Calculated properties

We ran PBEsol on In2GaAl2BAs6 (P1, #1) (P1-ordered, unlike-pair fraction 60%) and found that its mean atomic volume is 23 Å³ per atom.

We ran optPBE-vdW on InBiS2 (R-3m, #166) and found that its mean atomic volume is 27 Å³ per atom.

When NiAu8 (I4/mmm, #139) (uniaxial strain ε = +1% along [100]) is calculated with PET-OMat-S (machine-learned potential), the mean atomic volume is 17 Å³ per atom.

We ran PET-OMAD-S (machine-learned potential) on Ti2CuAl2 (R3m, #160) (uniaxial strain ε = -2% along [0001]) and found that its mean atomic volume is 15 Å³ per atom.

We ran AM05 on Nb2MoRu4Ag (P4/mmm) and found that its mean atomic volume is 15 Å³ per atom.

When Cu2CdSnS2Se2 (Amm2) is calculated with PBEsol, the mean atomic volume is 22 Å³ per atom.

We ran r2SCAN on BaZrTi2O7 (C2) and found that its mean atomic volume is 15 Å³ per atom.

When Ni2Ge (P63/mmc) is calculated with PET-OMAD-S (machine-learned potential), the mean atomic volume is 11 Å³ per atom.

We ran MACE-MPA-0 (machine-learned potential) on Zr3Ni (Pm-3n, #223) and found that its mean atomic volume is 19 Å³ per atom.

When Li5PTe (P4/mmm, #123) is calculated with PBEsol, the mean atomic volume is 17 Å³ per atom.

We ran rev-vdW-DF2 on CrFCl2 (Immm) and found that its mean atomic volume is 19 Å³ per atom.

When NpAlGa (P3m1, #156) is calculated with PET-OMat-S (machine-learned potential), the mean atomic volume is 19 Å³ per atom.